* HfF4(100), ligand transfer F* + SiCl3(CH3) → Cl* + SiFCl2(CH3), which hands Cl to a top Hf atom (originally bonded to 6 F), 1.52 nm² cell: r2SCAN+rVV10 r(Cl–Hf) for the newly formed bond, product 2.30 Å